Computed values

crystal, symmetry, system, method, result
CoGeIrMn, "F4̄3m, cubic", under 12 GPa, HISS, lowest optical-branch frequency at the BZ center (negative for an imaginary mode) 200.9 1/cm
Zr6Ge2Al, P-62m, -, DFT-PBEsol, lowest optical-branch frequency at the BZ center (negative for an imaginary mode) 93.50 1/cm; e-ph resistivity at room temperature (I ∥ ab) 159.6 micro-ohm cm; phonon resistivity ρph parallel to c at room temperature 55.01 micro-ohm cm; dimensionless electron–phonon coupling λel-ph 0.811; electron mean free path λ (300 K) 1.915 nm
Au₂PRbSe₄, "I222, orthorhombic", -, DFT-PBEsol, lowest optical-branch frequency at the BZ center (negative for an imaginary mode) 11.61 1/cm
Ge₂Mn₂Y, "I4/mmm, tetragonal", -, DFT-r2SCAN, lowest optical-branch frequency at the BZ center (negative for an imaginary mode) 121.8 1/cm